DFT-LDA gives a Hg-for-Ga substitution (site 1 of 2) in SrGa₄O₇ (C2/c) (1 in every 8 substituted) a total spin magnetic moment of the cell of 1 μ_B and a maximum site-projected spin moment of 0.199 μ_B.
GAM predicts that a Co-for-Ge substitution in stannite Cu₂ZnGeSe₄ (1 in every 4 substituted) (remark: doubtful: the moment doesn't fit the electron count, so bands are partly filled on this k-mesh) has a total spin magnetic moment of the cell of 2.775 μ_B and a maximum site-projected spin moment of 2.109 μ_B.
r²SCAN predicts that Sn substituting for Zn (site 2 of 2) in CdHg2Zn2Te5 (P1) (1 in 6) has a total spin magnetic moment of the cell of 0.000 μ_B and a maximum site-projected spin moment of 0.000 μ_B.
HSE predicts that a Sb-for-Te substitution (site 2 of 3) in Cd₂Zn₂SeTe₃ (P3m1) (1 in every 12 substituted) (remark: doubtful) has a total spin magnetic moment of the cell of 0.000 μ_B and a maximum site-projected spin moment of 0.000 μ_B.
r²SCAN predicts that a Ta-for-Ti substitution (site 2 of 2) in TiSi₃C₄ (P3m1) (12.5% Ta doping) has a total spin magnetic moment of the cell of 1 μ_B and a maximum site-projected spin moment of 0.112 μ_B.
r2SCAN+rVV10 gives a Sb-for-Cr substitution (site 2 of 2) in RbCrCl₃ (C2/c) (1 in every 8 substituted) (remark: not the ground state) a total spin magnetic moment of the cell of 29 μ_B and a maximum site-projected spin moment of 3.582 μ_B.
DFT-LDA predicts that Ni substituting for Li in a sheet of LiH2N (12.5% Ni) has a total spin magnetic moment of the cell of 1 μ_B and a maximum site-projected spin moment of 0.814 μ_B.
r²SCAN predicts that a neutral Ba monovacancy (12-fold site) in Ba₃Ru₂O₇ (I4/mmm) (simulation box of 24 atoms) (remark: doubtful) has a total spin magnetic moment of the cell of 9.99 μ_B.
GGA-PBEsol predicts that an As-for-Te substitution (next to 3 In) in AgIn₅Te₈ (P4̄2m) (1 in every 16 substituted) (remark: doubtful) has a total spin magnetic moment of the cell of 0.296 μ_B and a maximum site-projected spin moment of 0.050 μ_B.
GGA-PBEsol predicts that a neutral In-on-P antisite defect (site 1 of 4) in InAl₃P₄ (R3m) (simulation box of 32 atoms) (remark: doubtful) has a total spin magnetic moment of the cell of 0.203 μ_B and a maximum site-projected spin moment of 0.022 μ_B.
WC predicts that neutral H in an interstitial position in vacancy-ordered double perovskite Rb₂HfCl₆ (Fm3̄m) (simulation box of 36 atoms) has a total spin magnetic moment of the cell of 0.995 μ_B and a maximum site-projected spin moment of 0.295 μ_B.
r²SCAN predicts that Te substituting for I (site 3 of 3) in CuInBrI3 (P1) (1 in 15) has a total spin magnetic moment of the cell of 1 μ_B and a maximum site-projected spin moment of 0.314 μ_B.
r2SCAN+rVV10 predicts that a Ta-for-Se substitution (site 1 of 2) in 3R-GaSe (12.5% Ta doping) has a total spin magnetic moment of the cell of 1 μ_B and a maximum site-projected spin moment of 0.799 μ_B.
r²SCAN predicts that a Bi-for-Ca substitution in tetragonal CaWO₄ (25% Bi doping) has a total spin magnetic moment of the cell of 1 μ_B and a maximum site-projected spin moment of 0.252 μ_B.
r²SCAN gives a neutral Te monovacancy (next to 2 V and 1 Zr) in a sheet of Zr₂VTe₆ (simulation box of 27 atoms) (remark: doubtful) a total spin magnetic moment of the cell of 6.145 μ_B.
HISS predicts that a Sb-for-Au substitution in CrMn₂AuN (P2) (1 in every 6 substituted) has a total spin magnetic moment of the cell of 0.737 μ_B and a maximum site-projected spin moment of 3.738 μ_B.